compound	symmetry	system	method	remark	ω<sub>max</sub>(Γ) [cm⁻¹]
LaFBrI	R3m	-	r2SCAN+D3(BJ)	without LO-TO splitting	287
ScNiCoIn	F-43m	on the lattice of ScIrCoIn	hybrid DFT (HSE06)	without LO-TO splitting	248
N<sub>2</sub>SeS<sub>2</sub>O<sub>2</sub>	C2/c	-	PET-OMat-S+D3(BJ) (machine-learned potential)	without LO-TO splitting	1124
GaIn<sub>6</sub>P<sub>4</sub>As<sub>3</sub>	R3m	-	DFT (PBEsol)	without LO-TO splitting	326